DFT results

VMo$_{2}$CrN$_{4}$ (P$\bar{3}$m1, #164) by MACE-MPA-0 (machine-learned potential) => elastic constant C$_{44}$ 183.0 GPa, Poisson's ratio (Hill) 0.301, polycrystalline P-wave velocity 9.052 km s⁻¹, aggregate shear-wave velocity V$_{S}$ 4.825 km s⁻¹, θ$_{D}$ from elastic constants 760.6 K
ordered Mg$_{0.375}$Cd$_{0.625}$O (Pm, #6) by PW91 => computed lowest direct bandgap 0.613 eV